AlCu5AgPt (R3m), (11-20) surface plane, 8.3 Å thick
functional: vdW-DF-C09
mean density of states in a window of roughly ±0.2 eV centred on E_F: 0.402 states/eV per atom

GaIn2BiS6 (P2_1/m), (010) surface plane, 5.7 Å thick
functional: r2SCAN
EA: 4.36 eV

AlNiSc (P-62m), (10-10) surface plane, 5.9 Å thick
functional: PBEsol
calculated band-gap energy: 0.00 eV

ScYCS (P6_3mc), (11-20) surface plane, 5.3 Å thick
functional: r2SCAN
ionisation energy: 3.63 eV

InHf3N (Cmcm), Sn_In, 1 in every 6 substituted
functional: MGGAC
mean density of states in a window of roughly ±0.4 eV centred on E_F: 0.449 states/eV per atom

CuPt3Mn (Cmcm), (010) surface plane, 9.2 Å thick
functional: r2SCAN
remark: not the ground state
E_vac − E_F: 5.57 eV

Ti2Hf2CN3 (R3m), neutral Hf_Ti (next to 6 N), vs. pure elements, 32 atoms/cell
functional: r2SCAN
formation energy E_f: -0.16 eV

InAg5Au6 (Immm), (001) surface plane, 12.2 Å thick
functional: PBEsol
surface energy σ: 1.20 J/m^2